With r2SCAN+rVV10, we obtain for a surface F atom (bonded to Hf; 0.5 Å below the adsorbate-free surface's top heavy atom) beside intact adsorbed H2O2 on fluorinated monoclinic HfO2(-111), with 18.3 F per nm² (coverage 0.76 per nm²) (remark: the surface is metastable, as it has a lower form; a bond of the surface opens) a F–Hf bond length of 1.91 angstrom.